Simulation summary

r2SCAN+rVV10 predicts that the band of the symmetric C-H stretch of CH3 bonded to N (2 modes per cell) at the reacting site after the step SiMe3(NMe2) → SiMe3* + NMe2* on clean GaN(101̄0) (1.0 nm² surface cell) (remark: the product may have lower forms) has a harmonic wavenumber of the band's lowest mode of 2915 cm-1, a harmonic wavenumber of the band's highest mode of 2924 cm-1, a harmonic wavenumber (as seen by a field normal to the surface) of 2924 cm-1 and a harmonic wavenumber (as seen by a field parallel to the surface) of 2916 cm-1. PBEsol at r2SCAN's lattice gives a complex of a Si substitutional on Al and a missing Al atom in theta-Al₂O₃ (-2 charge state, C_2h symmetry) a mean distance from Si to 2 O neighbours (for the defect's Si) of 1.754 Å. binary-encounter-Bethe (BEB) theory on G0W0 levels//ωB97X-D3(BJ) predicts that gaseous Rh(EtCp)(C2H4) (name: (ethylcyclopentadienyl)(ethylene)rhodium) (remark: not checked against measurements) has an electron-impact ionization rate coefficient (Maxwellian electrons, kT = 2 eV) of 2.1e-15 m³/s, an electron-impact ionization rate coefficient (Maxwellian electrons, kT = 3 eV) of 1.2e-14 m³/s, an electron-impact ionization rate coefficient (Maxwellian electrons, kT = 5 eV) of 5.7e-14 m³/s and an electron-impact ionization rate coefficient (Maxwellian electrons, kT = 10 eV) of 2.5e-13 m³/s. r2SCAN meta-GGA predicts that I-doped wurtzite CdSe (P6₃mc) with I on 2.78% of the Se sites (4.9×10²⁰ cm⁻³) (ordered doping with neutral centers, lattice parameters constrained to undoped r2SCAN+rVV10 values, excluding spin-orbit coupling) (remark: the same calculation in HSE06 missed its lab check) has a theoretical change in the band gap on doping (between the host-like band edges) of 0.007 eV. r2SCAN meta-GGA predicts that substitutional C on the Ga site near the interface of Al₂O₃ on GaN(0001) (d = 3.3 Å into GaN, interface 1: Ga-polar GaN(0001)/Al₂O₃) (remark: one site in one model; includes a wider rearrangement of the stack; involves a charge at which the stack's own anions bond to each other; an unsure charge correction; the same calculation in HSE06 missed its lab check) has a transition level above valence band of GaN (+4/+3) of 0.11 eV and a transition level above valence band of GaN (+3/+1) of 0.78 eV. r2SCAN meta-GGA predicts that a complex of a Si substitutional on In and a missing In atom in CuAu-type InGaAs₂ (ordered alloy, lowest-energy configuration for each charge state) (remark: the spin is unsure; not checked against measurements) has a transition level above valence band (0/-1) of 0.01 eV, a pressure coefficient of the transition level's height above the valence band (0/-1) of -28 meV/GPa and a pressure coefficient of the transition level's depth below the conduction band (0/-1) of 124 meV/GPa. HISS gives interstitial C near the interface of Al2O3 on 4H-SiC(0001) (5.4 Å into the 4H-SiC from interface 2, the C face, (000-1), of 4H-SiC against Al2O3, bonded to 1 C + 2 Si at charge +2, bonded to 4 Si at charge -2, Fermi level at the VBM of 4H-SiC, against graphite) (remark: one site in one model; not checked against measurements) a formation energy (charge +1) of 4.51 eV and a formation energy (charge 0) of 6.28 eV. r2SCAN+rVV10 predicts that the band of the bend of OH bonded to Si (mixed with the Si-O stretch of OH bonded to Si; motion of the slab's own bonds; 6 modes per cell) at the reacting site after the step O-SiMe3* + WF6 → O-WF5* + SiMe3F (earlier: SiMe3(NMe2) binds at O-H and loses NMe2 as HNMe2) on α-cristobalite SiO₂(101) surface with 4.9 single silanol groups per nm² (1.6 nm² surface cell) (remark: such values missed their lab check in r2SCAN+rVV10; the product may have lower forms) has a harmonic wavenumber of the band's lowest mode of 853 cm-1, a harmonic wavenumber of the band's highest mode of 901 cm-1, a harmonic wavenumber (as seen by a field normal to the surface) of 900 cm-1 and a harmonic wavenumber (as seen by a field parallel to the surface) of 874 cm-1. RPBE//r2SCAN+rVV10 gives the ligand transfer F* + BBr3 → Br* + BFBr2, which hands Br to a top Sc atom (originally bonded to 5 F) on ScF₃(100) (5-fold-coordinated site) (1.62 nm² supercell) (remark: r2SCAN+rVV10 missed its lab check on barriers; a higher saddle may lie on the way; a lower path may exist; the saddle covers only a later part of the step) an activation barrier (from the adsorbed state) of 0.28 eV and a transition-state energy (relative to the separated reactants) of 0.12 eV. r2SCAN meta-GGA predicts that a Ga atom (bonded to 4 O at 1.77 to 1.90 Å) in gallium zinc oxide (amorphous, 1 Ga per 1 Zn) (sample 4, generated by quenching, no defect introduced) (remark: such values missed their lab check; a learned potential made the glass) has a quadrupole coupling C_Q of ⁷¹Ga of -26.1 MHz and a field-gradient asymmetry η of 0.79. r2SCAN+rVV10 gives lithium and boron co-doped ZnO, rocksalt phase, at 4.17% and 4.17% of the cation sites, respectively (σ = 0, single SQS configuration, Zn₄₄Li₂B₂O₄₈) an effective coordination number of O of 5.1 and a mean bond length of O of 2.019 Å. r2SCAN+rVV10 predicts that a Cl atom (in Cl4Hf; bonded to Hf, and to Zn of the surface) of reacted HfCl4 (turned into Cl4H2HfS (with H2S from the slab, on S and Zn)) on zinc-blende ZnS(110) surface with one H₂S for every top-layer Zn, a third of them dissociated into SH and H (at a coverage of 0.82/nm²) (remark: the surface is metastable, as it has a lower form; other products may be lower) has a bond length Cl-Hf of 2.54 Å, a bond length Cl-Zn (to the surface) of 2.44 Å and a height above the adsorbate-free surface's top heavy atom of -0.2 Å. r2SCAN+rVV10 gives the reaction Ta-N + CH3OH → Ta-OCH3 + H-N of one molecule with one Ta-N bond in amorphous Ta3N5 (lowest found in a search over such bonds) (remark: this method missed its lab check on reaction energies; a learned potential made the glass; the search is unsure in glasses with a metal; the attacked bond doesn't fully break) a reaction energy (from the free gas and the empty glass, negative if favourable) of -0.11 eV. r2SCAN meta-GGA predicts that an O atom (bonded to 3 In; 3.41 Å from the defect) at an O vacancy holding one H (charge +1; as H on metal; the missing O was bonded to 1 In and 2 Ga; nearest metals Ga at 1.9 Å, Ga at 1.9 Å, In at 2.4 Å, In at 3.4 Å and Ga at 3.5 Å) in indium gallium oxide (amorphous, 1 In per 1 Ga) (remark: such values missed their lab check; a learned potential made the glass) has a quadrupole coupling C_Q of ¹⁷O of 5.49 MHz and a field-gradient asymmetry η of 0.53. PBEsol on r2SCAN geometries predicts that a K substitutional on Al in cubic OsAl in #221 (remark: not checked against measurements) has a solution energy (against bulk K and bulk Al) of 8.25 eV. r2SCAN+rVV10 gives the band of the bend of OH bonded to Ga and In (one mode per cell) at the reacting site before the step O-HfCl3* + H2O → O-HfCl2(OH)* + HCl (earlier: HfCl4 binds at O-H and loses Cl as HCl) on a-InGaZnO₄ (6.9 OH/nm²) (1.2 nm² surface cell) (remark: such values missed their lab check in r2SCAN+rVV10; one small patch, and a learned potential made the glass; other bonds also changed, which the equation doesn't show) a harmonic wavenumber of 941 cm-1 and a harmonic wavenumber with D in place of H of 721 cm-1.